DFT results

formula; space group; lab value; functional; result
NiSi (nickel monosilicide); #63; NiSi (orthorhombic, Pnma): density 5.97 g/cm³ (calculated from X-ray lattice constants); r²SCAN; "density 5.92 g/cm³; energy above competing phases 184 meV/atom; cohesive energy 4.95 eV/atom; states at Fermi level 0.35 per eV per atom"
Na3SbS4; C2; -; LDA; theoretical least direct gap 1.58 eV
Hf3NZn2; #227; -; r²SCAN; theoretical band gap 0.00 eV
O8SSeSn; #147; -; r2SCAN+rVV10; magnetic moment 0.00 μB per atom
Mg3Se2S; Cmc21; -; r2SCAN+rVV10; magnetic moment 0.00 μB per atom
AgCsTe; #129; -; r²SCAN; "shear modulus 8 GPa; Young's modulus 21 GPa"
Bi8Ni4Pb4Tl; #4; -; r²SCAN; "shear modulus 6 GPa; Young's modulus 16 GPa"
RbBa3Sr4Ir4Ta4O24; P-43m; -; r²SCAN; volume 12.9 Å³ per atom